Computed values

The reaction Mo(NtBu)2(NMe2)2 → Mo(NtBu)2(NMe2)* + NMe2* (Mo(NtBu)2(NMe2)2 = bis(tert-butylimido)bis(dimethylamido)molybdenum) at a full inhibitor layer of acetic acid (bound by AcOH → C2H3O2* + ½ H2; 7.4 per nm²), less one molecule per cell, on bare W(110) (1.48 nm² cell) was studied in rev-vdW-DF2//r2SCAN+rVV10 (remark: not checked against measurements; from a constrained structure, not a true saddle; the inhibitors move aside, over an unknown barrier), where its transition-state energy referenced to the reactants at infinite separation equals 4.34 eV, its barrier height measured from the adsorbed state equals 4.85 eV and its inhibitor-induced shift in transition-state energy (inhibited minus uninhibited surface, each at its best site) equals 9.09 eV. Within rev-vdW-DF2//r2SCAN+rVV10, the reaction RuCp2 → C10H9Ru* + H* (by C-H scission, on the surface's metal atoms; RuCp2 = bis(cyclopentadienyl)ruthenium) at a full inhibitor layer of butanethiol (bound by BuSH → C4H9S* + ½ H2; 5.6 per nm²), less one molecule per cell, on pristine (100) surface of TiN (1.78 nm² supercell) (remark: not checked against measurements; from a constrained structure, not a true saddle; the reference layer relaxed to a lower form) is found to have a transition-state energy referenced to the reactants at infinite separation of 3.80 eV, a barrier height measured from the adsorbed state of 4.27 eV and an inhibitor-induced shift in transition-state energy (inhibited minus uninhibited surface, each at its best site) of 2.96 eV.